Calculated properties

formula; symmetry; case; functional; result
C₈H₄Cl₂N₂; #15; at 1 GPa; PBEsol0; calculated Eg 3.96 eV
PtZn2Sn; P63/mmc; -; PET-OMat-S (machine-learned potential); heat of formation -0.21 eV atom⁻¹